Computed values

r²SCAN+rVV10 with HSE06 band edges gives cubic NiAl(110) on monoclinic Ga2O3(100) (remark: this method failed a lab check: a barrier's change between two metals on one substrate) an electron barrier of 0.0926 eV and a hole barrier of 4.08 eV. r²SCAN+rVV10 with HSE06 band edges predicts that P-3m1 MgI2(0001) on P-3m1 SrZn2As2(0001), fit 2 has a valence offset (film less substrate) of -2.35 eV and a conduction offset (film less substrate) of 0.704 eV.